Computed values

Formula & System & Theory & Remark & Result \\
\hline
amorphous oxide of In and Zn in the atomic ratio 1:1 & O atom (bonded to 3 In and 1 Zn; 2.99 Å from the defect) at an O vacancy with one H 4.1 Å away (charge -1; as H on metal; the missing O was bonded to 2 In and 2 Zn; the metals nearest to the vacant site are Zn at 1.6 Å, In at 1.8 Å, In at 2.5 Å, In at 3.1 Å and Zn at 3.3 Å) & LAK on r2SCAN geometries & such values missed their lab check; a learned potential made the glass; metals trap two of the electrons, and in HSE06 such forms are almost never as stable as charge +1 & ¹⁷O quadrupole coupling constant (C_Q) -2.47 MHz \\
amorphous oxide of In and Zn in the atomic ratio 1:2 & O atom (bonded to 2 In and 2 Zn; 2.81 Å from the defect) at an O vacancy (charge +2; the missing O was bonded to 3 Zn; nearest metals Zn at 2.1 Å, Zn at 2.2 Å, Zn at 2.8 Å, Zn at 2.8 Å and Zn at 3.2 Å) & HSE06 on r2SCAN geometries & such values missed their lab check; a learned potential made the glass & ¹⁷O quadrupole coupling constant (C_Q) 5.37 MHz \\
amorphous In-Ga-Zn oxide (In:Ga:Zn = 2:3:1) & O atom (neighbours Ga at 1.96 Å (which has 4 O), In at 2.22 Å (5 O), In at 2.27 Å (5 O), In at 2.30 Å (6 O); 2.42 Å from the defect) at an O vacancy (charge +2; the missing O was bonded to 4 In; nearest metals In at 2.2 Å, In at 2.4 Å, In at 2.6 Å, Ga at 2.7 Å and In at 2.8 Å) & DFT-r2SCAN & such values missed their lab check; a learned potential made the glass & ¹⁷O quadrupole coupling constant (C_Q) 3.13 MHz; asymmetry ηQ of the quadrupole coupling tensor 0.60 \\
amorphous oxide of In and Ga in the atomic ratio 1:5 & O atom (bonded to 2 In and 1 Ga; 2.81 Å from the defect) at an O vacancy holding one H (charge -1; as H on metal; the missing O was bonded to 3 Ga; nearest metals Ga at 2.0 Å, Ga at 2.2 Å, Ga at 2.2 Å, Ga at 3.4 Å and In at 3.5 Å) & LAK on r2SCAN geometries & such values missed their lab check; a learned potential made the glass; it may ionize in a larger cell; metals trap two of the electrons, and in HSE06 such forms are almost never as stable as charge +1 & ¹⁷O quadrupole coupling constant (C_Q) 4.96 MHz \\
amorphous oxide of Ga and Zn in the atomic ratio 1:2 & O atom (bonded to 2 Ga and 1 Zn; 2.78 Å from the defect) at an O vacancy holding one H (charge +1; as H on metal; the missing O was bonded to 1 Ga and 3 Zn; nearest metals Zn at 1.8 Å, Zn at 1.9 Å, Zn at 2.8 Å, Ga at 3.0 Å and Zn at 3.2 Å) & DFT-r2SCAN & such values missed their lab check; a learned potential made the glass; includes a lasting rearrangement of the glass & ¹⁷O quadrupole coupling constant (C_Q) 5.24 MHz; asymmetry ηQ of the quadrupole coupling tensor 0.84 \\
amorphous oxide of In and Zn in the atomic ratio 5:1 & O atom (bonded to 3 In and 1 Zn; 2.70 Å from the defect) at an O vacancy holding one H (charge -1; as H on metal; the missing O was bonded to 4 In; nearest metals In at 2.0 Å, In at 2.2 Å, In at 2.3 Å, In at 2.4 Å and Zn at 3.3 Å) & HSE06 on r2SCAN geometries & such values missed their lab check; a learned potential made the glass; it may ionize in a larger cell; metals trap two of the electrons, and in HSE06 such forms are almost never as stable as charge +1; the sign means little, as η is near 1 & ¹⁷O quadrupole coupling constant (C_Q) 2.15 MHz \\
a-In–Ga–Zn–O with cation ratio In:Ga:Zn = 1:1:4 & O atom (bonded to 1 In and 2 Ga; 3.86 Å from the defect) at interstitial H (charge +1; as a hydroxyl; nearest metals Zn at 2.3 Å, Ga at 2.4 Å, Zn at 2.5 Å, Ga at 2.6 Å and Zn at 3.1 Å) & LAK on r2SCAN geometries & such values missed their lab check; a learned potential made the glass; includes a lasting rearrangement of the glass & ¹⁷O quadrupole coupling constant (C_Q) 4.31 MHz \\
amorphous oxide of In and Ga in the atomic ratio 1:1 & O atom (bonded to 3 Ga at 1.84 to 1.98 Å), pristine structure from quench run 7 & r2SCAN with semicore states & such values missed their lab check; a learned potential made the glass & ¹⁷O quadrupole coupling constant (C_Q) 4.49 MHz \\
amorphous oxide of In and Zn in the atomic ratio 1:3 & O atom (bonded to 2 In and 2 Zn; 3.93 Å from the defect) at interstitial H (charge +1; as a hydroxyl; nearest metals Zn at 2.4 Å, Zn at 2.4 Å, Zn at 2.6 Å, In at 2.6 Å and In at 2.9 Å) & DFT-r2SCAN & such values missed their lab check; a learned potential made the glass & ¹⁷O quadrupole coupling constant (C_Q) 2.28 MHz; asymmetry ηQ of the quadrupole coupling tensor 0.10 \\
amorphous oxide of Ga and Zn in the atomic ratio 5:1 & O atom (bonded to 2 Ga and 1 Zn; 3.27 Å from the defect) at an O vacancy holding two H (charge +2; as one H on metal and a hydroxyl; the missing O was bonded to 3 Ga; nearest metals Ga at 1.8 Å, Ga at 1.8 Å, Ga at 2.5 Å, Ga at 3.3 Å and Ga at 3.4 Å) & LAK on r2SCAN geometries & such values missed their lab check; a learned potential made the glass; the sign means little, as η is near 1 & ¹⁷O quadrupole coupling constant (C_Q) 3.42 MHz \\
a-In–Ga–Zn–O with cation ratio In:Ga:Zn = 3:1:1 & O atom (bonded to 3 In; 2.59 Å from the defect) at interstitial H (charge +1; as a hydroxyl; nearest metals In at 2.5 Å, Ga at 2.6 Å, In at 2.7 Å, In at 2.7 Å and In at 2.7 Å) & HSE06 on r2SCAN geometries & such values missed their lab check; a learned potential made the glass & ¹⁷O quadrupole coupling constant (C_Q) 6.92 MHz \\
amorphous In-Ga-Zn oxide (In:Ga:Zn = 3:2:1) & O atom (bonded to 2 In and 1 Zn at 1.89 to 2.07 Å), defect-free, quenched sample 8 & LAK on r2SCAN geometries & such values missed their lab check; a learned potential made the glass & ¹⁷O quadrupole coupling constant (C_Q) 3.85 MHz \\
am-In2O3 & O atom (bonded to 4 In at 2.13 to 2.32 Å), pristine structure from quench run 5 & r2SCAN with semicore states & such values missed their lab check; a learned potential made the glass & ¹⁷O quadrupole coupling constant (C_Q) -2.49 MHz \\
amorphous oxide of In and Zn in the atomic ratio 1:5 & O atom (bonded to 3 In and 1 Zn at 1.96 to 2.31 Å), pristine structure from quench run 3 & r2SCAN with semicore states & such values missed their lab check; a learned potential made the glass & ¹⁷O quadrupole coupling constant (C_Q) 1.78 MHz \\
amorphous oxide of Ga and Zn in the atomic ratio 1:1 & O atom (bonded to 2 Ga and 2 Zn; 2.51 Å from the defect) at interstitial H (charge -1; as H on metal; nearest metals Ga at 1.6 Å, Zn at 2.2 Å, Ga at 2.5 Å, Zn at 2.9 Å and Zn at 3.0 Å) & HSE06 on r2SCAN geometries & such values missed their lab check; a learned potential made the glass; usually not the lowest form at this charge & ¹⁷O quadrupole coupling constant (C_Q) -2.62 MHz \\
a-In–Ga–Zn–O with cation ratio In:Ga:Zn = 2:1:3 & O atom (bonded to 4 Zn; 2.65 Å from the defect) at an O vacancy holding one H (charge -1; as H on metal; the missing O was bonded to 2 In and 2 Zn; nearest metals Zn at 1.5 Å, In at 1.7 Å, Zn at 2.1 Å, In at 2.5 Å and In at 3.5 Å) & HSE06 on r2SCAN geometries & such values missed their lab check; a learned potential made the glass; it may ionize in a larger cell; metals trap two of the electrons, and in HSE06 such forms are almost never as stable as charge +1; the sign means little, as η is near 1 & ¹⁷O quadrupole coupling constant (C_Q) 1.26 MHz \\
amorphous oxide of In and Ga in the atomic ratio 2:1 & O atom (bonded to 4 In; 3.87 Å from the defect) at an O vacancy (charge 0; the missing O was bonded to 2 In and 1 Ga; nearest metals In at 1.6 Å, Ga at 1.7 Å, In at 2.6 Å, In at 3.3 Å and In at 3.6 Å) & HSE06 on r2SCAN geometries & such values missed their lab check; a learned potential made the glass & ¹⁷O quadrupole coupling constant (C_Q) -2.14 MHz \\
amorphous In-Zn oxide (In:Zn = 2:1) & O atom (bonded to 1 In and 3 Zn; 3.76 Å from the defect) at an O vacancy (charge +2; the missing O was bonded to 1 In and 3 Zn; nearest metals Zn at 1.8 Å, Zn at 2.0 Å, In at 2.7 Å, Zn at 2.7 Å and In at 3.3 Å) & LAK on r2SCAN geometries & such values missed their lab check; a learned potential made the glass & ¹⁷O quadrupole coupling constant (C_Q) 2.44 MHz \\
amorphous oxide of In and Ga in the atomic ratio 1:2 & O atom (bonded to 2 In and 1 Ga; 3.98 Å from the defect) at an O vacancy holding one H (charge +1; as H on metal; the missing O was bonded to 2 In and 2 Ga; nearest metals Ga at 1.9 Å, In at 2.1 Å, In at 2.3 Å, Ga at 2.5 Å and Ga at 3.7 Å) & LAK on r2SCAN geometries & such values missed their lab check; a learned potential made the glass; the structure isn't a minimum in HSE06 & ¹⁷O quadrupole coupling constant (C_Q) 5.13 MHz \\
a-In–Ga–Zn–O with cation ratio In:Ga:Zn = 1:3:6 & O atom (bonded to 1 In, 1 Ga and 1 Zn; 3.62 Å from the defect) at interstitial H (charge +1; as a hydroxyl; nearest metals Ga at 2.2 Å, Zn at 2.3 Å, Zn at 2.3 Å, Zn at 2.7 Å and Zn at 2.8 Å) & HSE06 on r2SCAN geometries & such values missed their lab check; a learned potential made the glass; includes a lasting rearrangement of the glass; the sign means little, as η is near 1 & ¹⁷O quadrupole coupling constant (C_Q) 4.57 MHz \\
amorphous Ga-Zn oxide (Ga:Zn = 2:1) & O atom (bonded to 2 Ga and 1 Zn at 1.83 to 1.95 Å), defect-free, quenched sample 4 & r2SCAN with semicore states & such values missed their lab check; a learned potential made the glass & ¹⁷O quadrupole coupling constant (C_Q) 6.12 MHz \\
a-InGaZnO4 (cooling rate 3 K/ps) & O atom (bonded to 2 In and 1 Zn; 3.84 Å from the defect) at an O vacancy holding one H (charge -1; as H on metal; the missing O was bonded to 3 Ga; nearest metals Ga at 1.7 Å, Ga at 2.0 Å, Ga at 2.2 Å, Ga at 3.0 Å and Zn at 3.3 Å) & HSE06 on r2SCAN geometries & such values missed their lab check; a learned potential made the glass; metals trap two of the electrons, and in HSE06 such forms are almost never as stable as charge +1 & ¹⁷O quadrupole coupling constant (C_Q) 6.26 MHz \\
amorphous In-Ga-Zn oxide (In:Ga:Zn = 1:1:2) & O atom (bonded to 4 Zn; 3.61 Å from the defect) at an O vacancy holding one H (charge +1; as H on metal; the missing O was bonded to 1 In, 1 Ga and 2 Zn; nearest metals Ga at 1.8 Å, Zn at 2.2 Å, In at 2.5 Å, Zn at 2.9 Å and Ga at 3.2 Å) & DFT-r2SCAN & such values missed their lab check; a learned potential made the glass & ¹⁷O quadrupole coupling constant (C_Q) 3.12 MHz; asymmetry ηQ of the quadrupole coupling tensor 0.81 \\
a-In–Ga–Zn–O with cation ratio In:Ga:Zn = 2:1:2 & O atom (bonded to 2 Ga and 1 Zn; 2.79 Å from the defect) at an O vacancy with one H 3.2 Å away (charge -1; as H on metal; the missing O was bonded to 1 In, 1 Ga and 2 Zn; the metals nearest to the vacant site are Ga at 1.5 Å, In at 1.9 Å, Zn at 2.2 Å, In at 3.0 Å and In at 3.6 Å) & HSE06 on r2SCAN geometries & such values missed their lab check; a learned potential made the glass; metals trap two of the electrons, and in HSE06 such forms are almost never as stable as charge +1 & ¹⁷O quadrupole coupling constant (C_Q) 5.17 MHz \\
am-Ga2O3 & O atom (bonded to 4 Ga; 3.82 Å from the defect) at interstitial H (charge +1; as a hydroxyl; nearest metals Ga at 2.4 Å, Ga at 2.5 Å, Ga at 2.8 Å, Ga at 3.0 Å and Ga at 3.1 Å) & DFT-r2SCAN & such values missed their lab check; a learned potential made the glass; includes a lasting rearrangement of the glass & ¹⁷O quadrupole coupling constant (C_Q) -3.63 MHz; asymmetry ηQ of the quadrupole coupling tensor 0.62 \\
a-In–Ga–Zn–O with cation ratio In:Ga:Zn = 1:4:1 & O atom (bonded to 1 In and 2 Ga; 2.67 Å from the defect) at an O vacancy holding one H (charge -1; as H on metal; the missing O was bonded to 3 Ga; nearest metals Ga at 1.6 Å, Ga at 1.7 Å, Ga at 2.1 Å, Ga at 3.4 Å and Ga at 3.5 Å) & LAK on r2SCAN geometries & such values missed their lab check; a learned potential made the glass; metals trap two of the electrons, and in HSE06 such forms are almost never as stable as charge +1 & ¹⁷O quadrupole coupling constant (C_Q) 4.34 MHz \\